Simulation summary

PbCd3SeTe3 [Pmm2], neutral Se-on-Te antisite (next to 3 Cd and 1 Pb), 32-atom cell, from the pure elements
functional: r2SCAN+SOC
remark: doubtful: it includes the strain energy of another functional's geometry
defect formation energy: -0.4 eV

Pd2InS3 [P-3m1]
functional: rMS-RPBEl
density of states within about 0.4 eV of the Fermi energy: 0.417 states/eV per atom

Sc4C2F3, B substituting for C in a sheet, 1 in 8
functional: HSE06
density of states within about 0.4 eV of the Fermi energy: 0.233 states/eV per atom

B20 NiSi (001) [No. 198], 4.5 Å film
functional: PBEsol
surface formation energy: 1.2 J/m2

IrCo4Al5 [P4/mmm], (110) surface, 4.1 Å film
functional: MACE-MPA-0 (machine-learned potential)
surface formation energy: 2.1 J/m2

triclinic ordered Sr₀.₇Ca₀.₃ [No. 2], Y-on-Sr substitution (site 2 of 4), 1 in 21
functional: HSE06
density of states within about 0.4 eV of the Fermi energy: 0.999 states/eV per atom

V2Pt9Au [P4/mmm], neutral Au-on-V antisite, 24-atom cell, from the pure elements
functional: PBEsol
remark: doubtful
defect formation energy: 2.4 eV

hexagonal Co1 Fe1 Si1 [No. 189]
functional: HSE06
net spin moment: 1.1 μB per atom

rhombohedral Ga4 Mg1 O8 Zn1 [No. 160], Cd-on-Ga substitution (4-fold site), 1 in 16
functional: LDA
remark: doubtful
net μ_spin per cell: 0.366 μB
max. atomic spin moment ms: 0.013 μB

CsH2I [Pmmn], S substituting for I, 1 in 8
functional: HSEsol
computed width of the largest electronic gap close to EF: 2.881 eV
computed HOMO-LUMO gap: 1.783 eV
net μ_spin per cell: 1 μB
max. atomic spin moment ms: 0.505 μB

cubic Cu3 Mo1 Te4 [No. 215], I-on-Te substitution, 1 in 16
functional: r2SCAN+SOC
remark: doubtful: it includes the strain energy of another functional's geometry
substitution energy E_sub: 0.7 eV

tetragonal N5 Sc4 Y1 (100) [No. 87], 7.2 Å film
functional: HSE06
electron affinity (EA): 2.3 eV

perovskite YScO₃ (001), 8.1 Å film
functional: r²SCAN
electron affinity (EA): 1.9 eV

monoclinic Pt3 Rh8 [No. 12], neutral vacancy on the Rh sublattice (site 1 of 4), 33-atom cell
functional: MS1
density of states within about 0.4 eV of the Fermi energy: 1.316 states/eV per atom

UAu2 [P6/mmm], (10-10) surface, 12.4 Å film
functional: GAM
remark: not the ground state
computed band gap Eg: 0.0 eV

trigonal Pt1 Te4 Ti1 [No. 164], Bi-on-Pt substitution, 1 in 4
functional: r²SCAN
density of states within about 0.4 eV of the Fermi energy: 0.476 states/eV per atom

monoclinic Cd3 Mg1 S1 Se3 [No. 8]
functional: PET-MAD-S 1.6 (machine-learned potential)
modulus of rigidity (Hill average): 16.54 GPa
isotropic Young's modulus in the Voigt–Reuss–Hill (VRH) scheme: 44.77 GPa
Poisson's ratio (Voigt–Reuss–Hill average): 0.354
longitudinal sound velocity vl (polycrystalline): 3.900 km s⁻¹
polycrystalline shear wave velocity: 1.855 km s⁻¹
Debye temperature from elastic constants: 206.5 K

monoclinic Au3 Cd5 [No. 15]
functional: optPBE-vdW
density of states within about 0.4 eV of the Fermi energy: 0.258 states/eV per atom

monoclinic Cd3 Mg1 Se1 Te3 [No. 6]
functional: r²SCAN
ΔEf: -0.7 eV atom⁻¹

monoclinic K2 Pb1 Se4 Zr1 [No. 10], Rb-on-K substitution (site 1 of 2), 1 in 8
functional: MGGAC
computed width of the largest electronic gap close to EF: 0.721 eV
computed HOMO-LUMO gap: 0.721 eV

orthorhombic Ba1 O3 (010) [No. 41], 7.1 Å film
functional: PBEsol
ionization potential (IP): 4.4 eV

tetragonal Co1 Ni2 Zn1 (100) [No. 139], 7.1 Å film
functional: LDA
remark: doubtful: it includes the strain energy of another functional's geometry
surface formation energy: 2.8 J/m2

tetragonal Al2 In1 Zn2 (100) [No. 139], 4.0 Å film
functional: PET-OMat-S (machine-learned potential)
surface formation energy: 0.7 J/m2

rhombohedral Al3 Rh1 S6 (112̄0) [No. 148], 6.0 Å film
functional: HISS
ionization potential (IP): 7.1 eV